DFT results

When tetragonal MoRu₅Si₄ (space group P4/mmm) is calculated with r2SCAN, the elastic constant C33 is 500.8 GPa, the elastic constant C44 is 88.33 GPa, the Poisson's ratio (Hill average) is 0.312, the longitudinal speed of sound in a polycrystal is 6.951 km/s, the transverse speed of sound in a polycrystal is 3.630 km/s and the elastic Debye temperature is 517.2 K.

We ran HSE06 on hexagonal Ti₂Se (space group P6₃/mmc) and found that its elastic constant C33 is 280.6 GPa, its elastic constant C44 is 104.3 GPa, its Poisson's ratio (Hill average) is 0.314, its longitudinal speed of sound in a polycrystal is 5.963 km/s, its transverse speed of sound in a polycrystal is 3.103 km/s and its elastic Debye temperature is 400.8 K.